Calculated properties

NbRh (space group Pmma), substitutional Au on the Rh site (site 1 of 2), 1 out of 12 by r2SCAN+SOC => energy of substitution 0.53 eV
3R-InSe, substitutional Re on the In site (site 2 of 2), 1 out of 14 by r2SCAN+rVV10 => energy of substitution 4.21 eV
CaYAuGe (space group F-43m), substitutional Al on the Ge site, 1 out of 8 by r²SCAN => energy of substitution 0.70 eV
CaSeO3 (space group P21/c), substitutional P on the O site (site 2 of 3), 1 out of 24 by HSE => energy of substitution 5.42 eV
AlB2-type YSi2, substitutional Ag on the Y site, 1 out of 8 by PET-OMAD-S (machine-learned potential) => energy of substitution 3.55 eV
chalcopyrite ZnGeAs2 (space group I-42d), Si substituting for Ge, 1 in 10 by rev-vdW-DF2 (remark: doubtful: it includes the strain energy of another functional's geometry) => energy of substitution -0.15 eV
HfNi2Si2 (space group I4/mmm), substitutional Ru on the Hf site, 1 out of 5 by MACE-MPA-0 (machine-learned potential) => energy of substitution 3.06 eV
MgCdZn2O4 (space group P-42m), substitutional Al on the Mg site, 1 out of 4 by DFT-LDA (remark: doubtful: it includes the strain energy of another functional's geometry) => energy of substitution -0.87 eV
orthorhombic perovskite KNbO3, substitutional Ba on the K site, 1 out of 6 by GGA-PBEsol => energy of substitution -2.38 eV
NbPtB (space group Cmcm), substitutional C on the B site, 1 out of 10 by HSE => energy of substitution 1.85 eV
WFe4Al (space group F-43m), substitutional Sn on the Al site, 1 out of 4 by rSCAN (remark: doubtful: it includes the strain energy of another functional's geometry) => energy of substitution 0.99 eV
KAgCO3 (space group Ibca), Si substituting for C, 1 in 4 by SevenNet-0 (machine-learned potential) => energy of substitution -1.75 eV
SrCo3Ge2 (space group P6/mmm), substitutional Al on the Ge site, 1 out of 12 by r²SCAN => energy of substitution 0.38 eV
L12 TaRh3 (space group Pm-3m), substitutional Pb on the Rh site, 1 out of 24 by HSE => energy of substitution 1.88 eV
Ba2Au2SnAs (space group P-6m2), substitutional Ga on the As site, 1 out of 4 by vdW-DF3-opt2 (remark: doubtful: it includes the strain energy of another functional's geometry) => energy of substitution 0.85 eV
Nb4N5 (space group I4/m), substitutional B on the N site (4-fold site), 1 out of 20 by PET-OMAD-S (machine-learned potential) => energy of substitution 3.38 eV
SbTe (space group P-3m1), Sn substituting for Sb (site 1 of 3), 1 in 24 by DFT-LDA (remark: doubtful: it includes the strain energy of another functional's geometry) => energy of substitution -0.52 eV
MnPtSe4 (space group C2/m), V substituting for Mn, 1 in 6 by vdW-DF2 (remark: not the ground state) => energy of substitution -0.22 eV
Y6AsSe5 (space group C2/m), N substituting for Se (site 2 of 3), 1 in 15 by r²SCAN => energy of substitution 0.75 eV
TaRe3S4Te4 (space group R3m), substitutional Sb on the Ta site, 1 out of 4 by r2SCAN+SOC (remark: doubtful: it includes the strain energy of another functional's geometry) => energy of substitution 3.01 eV
HgZn5S4Te2 (space group R3), Cl substituting for S (site 1 of 2), 1 in 8 by HSE (remark: doubtful: it includes the strain energy of another functional's geometry) => energy of substitution 0.55 eV
AgBiSnS4 (space group Imma), substitutional Ga on the Sn site, 1 out of 4 by MACE-MPA-0 (machine-learned potential) => energy of substitution -0.03 eV
Ca2Pd3AuAl4 (space group P-4m2), substitutional Zr on the Ca site, 1 out of 8 by r2SCAN+SOC (remark: doubtful: it includes the strain energy of another functional's geometry) => energy of substitution 0.65 eV
SnSi7Ge8 (space group P-4m2), substitutional B on the Si site (site 3 of 4), 1 out of 14 by GGA-PBEsol => energy of substitution 0.80 eV